1. Sc3Au3ZnSn2 (Amm2): PET-MAD-S 1.6 (machine-learned potential) (remark: doubtful: the cell and its end members may not have kept one structure) ΔH_mix relative to ScAuSn (P-62m) and ScAuZn (P-62m) -25.34 meV per atom